According to r2SCAN meta-GGA, Co2Fe3V (space group C2/m) has an intraband plasma frequency of 3.12 eV, a r.m.s. Fermi speed of 2.80 ×10⁵ m/s, a ρ0 × λ of 15.2 ×10⁻¹⁶ Ω m², a plasma frequency along the direction where it is lowest of 2.64 eV, a largest principal plasma frequency of 3.49 eV and a resistivity scaling figure of merit ρλ for the best axis of 12.0 ×10⁻¹⁶ Ω m².

At the r2SCAN meta-GGA level, AuLa2Pd3 (space group Fmmm) shows an intraband plasma frequency of 3.54 eV, a r.m.s. Fermi speed of 4.80 ×10⁵ m/s, a ρ0 × λ of 20.1 ×10⁻¹⁶ Ω m², a plasma frequency along the direction where it is lowest of 3.15 eV, a largest principal plasma frequency of 3.83 eV and a resistivity scaling figure of merit ρλ for the best axis of 15.9 ×10⁻¹⁶ Ω m².

According to r2SCAN meta-GGA, BaLaCuSi3 (space group Fmmm) has an intraband plasma frequency of 2.58 eV, a r.m.s. Fermi speed of 3.40 ×10⁵ m/s, a ρ0 × λ of 27.2 ×10⁻¹⁶ Ω m², a plasma frequency along the direction where it is lowest of 1.95 eV, a largest principal plasma frequency of 2.91 eV and a resistivity scaling figure of merit ρλ for the best axis of 21.2 ×10⁻¹⁶ Ω m².

At the r2SCAN meta-GGA level, Sc6RuSn2 (space group P-62m) shows an intraband plasma frequency of 1.74 eV, a r.m.s. Fermi speed of 2.50 ×10⁵ m/s, a ρ0 × λ of 44.8 ×10⁻¹⁶ Ω m², a plasma frequency along the direction where it is lowest of 1.26 eV, a largest principal plasma frequency of 2.42 eV and a resistivity scaling figure of merit ρλ for the best axis of 24.1 ×10⁻¹⁶ Ω m².

According to r2SCAN meta-GGA, Au4InSr3 (space group Immm) has an intraband plasma frequency of 4.52 eV, a r.m.s. Fermi speed of 6.87 ×10⁵ m/s, a ρ0 × λ of 18.2 ×10⁻¹⁶ Ω m², a plasma frequency along the direction where it is lowest of 2.73 eV, a largest principal plasma frequency of 6.49 eV and a resistivity scaling figure of merit ρλ for the best axis of 9.52 ×10⁻¹⁶ Ω m².

At the r2SCAN meta-GGA level, AlCo2La6 (space group Immm) shows an intraband plasma frequency of 1.93 eV, a r.m.s. Fermi speed of 2.10 ×10⁵ m/s, a ρ0 × λ of 31.1 ×10⁻¹⁶ Ω m², a plasma frequency along the direction where it is lowest of 1.76 eV, a largest principal plasma frequency of 2.08 eV and a resistivity scaling figure of merit ρλ for the best axis of 27.0 ×10⁻¹⁶ Ω m².

According to r²SCAN+U+rVV10, Fe(CO3)2 (space group P-3) has an intraband plasma frequency of 1.65 eV, a r.m.s. Fermi speed of 2.37 ×10⁵ m/s, a ρ0 × λ of 42.5 ×10⁻¹⁶ Ω m², a plasma frequency along the direction where it is lowest of 0.01 eV, a largest principal plasma frequency of 2.03 eV and a resistivity scaling figure of merit ρλ for the best axis of 28.4 ×10⁻¹⁶ Ω m².

According to r2SCAN meta-GGA, Hf2Sb3Sc3 (space group P6_3/mcm) has an intraband plasma frequency of 3.22 eV, a r.m.s. Fermi speed of 4.39 ×10⁵ m/s, a ρ0 × λ of 22.1 ×10⁻¹⁶ Ω m², a plasma frequency along the direction where it is lowest of 2.70 eV, a largest principal plasma frequency of 4.07 eV and a resistivity scaling figure of merit ρλ for the best axis of 15.4 ×10⁻¹⁶ Ω m².

According to r2SCAN meta-GGA, InMg5Zn2 (space group I4/mcm) has an intraband plasma frequency of 5.65 eV, a r.m.s. Fermi speed of 8.17 ×10⁵ m/s, a ρ0 × λ of 13.5 ×10⁻¹⁶ Ω m², a plasma frequency along the direction where it is lowest of 5.53 eV, a largest principal plasma frequency of 5.88 eV and a resistivity scaling figure of merit ρλ for the best axis of 13.2 ×10⁻¹⁶ Ω m².

According to r2SCAN meta-GGA, ZrPt2 (space group Pnma) has an intraband plasma frequency of 2.19 eV, a r.m.s. Fermi speed of 3.29 ×10⁵ m/s, a ρ0 × λ of 41.0 ×10⁻¹⁶ Ω m², a plasma frequency along the direction where it is lowest of 2.11 eV, a largest principal plasma frequency of 2.26 eV and a resistivity scaling figure of merit ρλ for the best axis of 39.4 ×10⁻¹⁶ Ω m².

According to r²SCAN+rVV10, BaInNi (space group P2_1/m) has an intraband plasma frequency of 2.88 eV, a r.m.s. Fermi speed of 3.77 ×10⁵ m/s, a ρ0 × λ of 24.0 ×10⁻¹⁶ Ω m², a plasma frequency along the direction where it is lowest of 1.89 eV, a largest principal plasma frequency of 3.42 eV and a resistivity scaling figure of merit ρλ for the best axis of 15.8 ×10⁻¹⁶ Ω m².

At the r2SCAN meta-GGA level, Au3CuGa4La2 (space group P-4m2) shows an intraband plasma frequency of 4.82 eV, a r.m.s. Fermi speed of 5.80 ×10⁵ m/s, a ρ0 × λ of 13.2 ×10⁻¹⁶ Ω m², a plasma frequency along the direction where it is lowest of 3.77 eV, a largest principal plasma frequency of 5.26 eV and a resistivity scaling figure of merit ρλ for the best axis of 11.2 ×10⁻¹⁶ Ω m².